crystal	symmetry	method	modulus of rigidity [GPa]	Young's modulus [GPa]
niobium vanadium sulfide Nb<sub>5</sub>VS<sub>8</sub>	Pmna	r2SCAN	76	185
zinc cobalt iridium sulfide Zn<sub>2</sub>Co<sub>3</sub>IrS<sub>8</sub>	P-43m	r2SCAN	60	154
R-MnO<sub>2</sub>	-	r2SCAN+U	83	210
Ca4MgPdSi2	I4/mcm	r2SCAN	30	75
As3 B1 Hf5	P6<sub>3</sub>/mcm	r2SCAN	97	241
intermetallic TiV<sub>2</sub>Co<sub>9</sub>	P-3m1	r2SCAN	101	260
titanium cobalt aluminum carbide Ti<sub>5</sub>Co<sub>2</sub>AlC<sub>5</sub>	P4/mmm	PBEsol	150	371
thallium barium calcium telluride Tl<sub>8</sub>BaCaTe<sub>6</sub>	I4/m	r2SCAN+rVV10	15.1	38